First-principles data

formula	system	functional	remark	solution energy (from the free gas, negative if bound) [eV]
a-Al$_{2}$O$_{3}$	one Kr atom, most stable site in a single supercell, center 2.5 Å from the nearest unperturbed host atom, shortest guest–host distance d(Kr–O) = 2.72 Å	r2SCAN on r2SCAN+rVV10 geometries	not checked against measurements; a learned potential made the glass; bonds of the glass change	2.59